Calculated properties

compound & system & functional & remark & result \\
\hline
a Ga dangling bond (backed by three N) near the interface of SiO2 on the polar faces of GaN & 0.7 Å into the GaN from interface 1, the Ga face, (0001), of GaN against SiO2, total charge 0, reaction: Ga• + NH3 → Ga-NH2 + H & r²SCAN & one path at one site in one model; the released atom ends up bonded, not free; not checked against measurements & initial-state energy relative to the isolated neutral dangling bond and gas-phase NH3 -0.87 eV; apparent reaction barrier measured from the isolated neutral dangling bond and gaseous NH3 0.41 eV; final-state energy on the reaction path, measured from the unreacted neutral dangling bond and isolated NH3 0.34 eV \\
Si dangling bond backed by three Si atoms near the interface of SiO2 on Si0.75Ge0.25(001) under strain to Si & 0.8 Å into the Si0.75Ge0.25 from interface 2, total charge 0, reaction: Si• + NH3 → Si-NH2 + H & HISS & one path at one site in one model; the bonds that change differ from those named; the released atom ends up bonded, not free; not checked against measurements & initial-state energy relative to the isolated neutral dangling bond and gas-phase NH3 -0.35 eV; apparent reaction barrier measured from the isolated neutral dangling bond and gaseous NH3 1.53 eV \\
interfacial Si dangling bond (O₂Si back-bonds) at the Si(111)/SiO2 interface & 1.4 Å into the amorphous SiO2 from interface 1, total charge 0, reaction: Si• + NH3 → Si-NH2 + H & HISS & one path at one site in one model; the released atom ends up bonded, not free; an end point may not be fully relaxed; not checked against measurements & initial-state energy relative to the isolated neutral dangling bond and gas-phase NH3 0.21 eV \\
•Si≡Si3 defect near the Al2O3/Si(001) interface & 0.9 Å into the Si from interface 1, the upper (001) face of Si against Al2O3, total charge 0, reaction: Si• + NH3 → Si-NH2 + H & r²SCAN & one path at one site in one model; the bonds that change differ from those named; the released atom ends up bonded, not free; not checked against measurements & initial-state energy relative to the isolated neutral dangling bond and gas-phase NH3 -0.30 eV; apparent reaction barrier measured from the isolated neutral dangling bond and gaseous NH3 1.43 eV \\
•C≡Si_3 centre near the polar-face 4H-SiC/SiO2 interface & 0.8 Å into the 4H-SiC from interface 2, the C face, (000-1), of 4H-SiC against SiO2, total charge 0, reaction: C• + NH3 → C-NH2 + H & LC-ωPBE & one path at one site in one model; not checked against measurements & initial-state energy relative to the isolated neutral dangling bond and gas-phase NH3 -0.54 eV; apparent reaction barrier measured from the isolated neutral dangling bond and gaseous NH3 3.08 eV; final-state energy on the reaction path, measured from the unreacted neutral dangling bond and isolated NH3 1.70 eV \\
a Si dangling bond (backed by two Ge and one Si) near the interface of HfO2/SiO2 on Si0.75Ge0.25(001) strained to Si & 0.6 Å into the Si0.75Ge0.25 from interface 4, the lower (001) face of Si0.75Ge0.25 against SiO2, total charge 0, reaction: Si• + NH3 → Si-NH2 + H & r²SCAN & one path at one site in one model; the bonds that change differ from those named; the released atom ends up bonded, not free; not checked against measurements & initial-state energy relative to the isolated neutral dangling bond and gas-phase NH3 -0.06 eV; apparent reaction barrier measured from the isolated neutral dangling bond and gaseous NH3 1.19 eV; final-state energy on the reaction path, measured from the unreacted neutral dangling bond and isolated NH3 0.75 eV \\